Simulation summary

PbAlO(BO3) (Pnma) was studied in hybrid DFT (HSE06), where its computed least direct gap equals 4.16 eV and its computed band gap with spin-orbit coupling equals 3.86 eV. KCu15Al16Se24S8 (P1) was studied in B3LYP, where its computed band gap equals 2.6 eV. BaThO3 (Pnma) was studied in hybrid DFT (HSE06), where its computed least direct gap equals 5.53 eV. ordered In0.5Al0.5N (Pna2_1) was studied in a fit to the RPA's screening (on r²SCAN's bands), where its inverse range of the screening equals 1.36 Å⁻¹. Within DFT (r2SCAN), Ti8Nb2CrSb5 (I422) is found to have a computed band gap of 0.0 eV. Within r²SCAN+rVV10, AgCuSnTe3 (Cc) is found to have a shear modulus of 17 GPa and a Young's modulus of 46 GPa. ScAsO4 (P2/c) (spin-unpolarized) was studied in hybrid DFT (HSE06), where its volume equals 10 Å³/atom. Within DFT (r2SCAN), NiSb2O6 (P4_2/mnm) is found to have a net magnetic moment of 0.0 μB/atom. Within DFT (r2SCAN), the (111) surface of Ni3CdN (Pm-3m) (no spin) is found to have a work function of 4.9 eV. Lu2MnS4 (Fd-3m) was studied in DFT (r2SCAN), where its largest atomic moment equals 4.29 μB, its magnetisation equals 0.00 T and its lead of parallel spins over the best other order equals -6 meV per magnetic atom. Within r²SCAN+D4, UBr3F (C2/m) is found to have a density of 5.42 g/cm³ and an energy above competing phases of 50 meV/atom. Within hybrid DFT (HSE06), CaLaCoNbO6 (Pc) is found to have a computed band gap of 3.8 eV.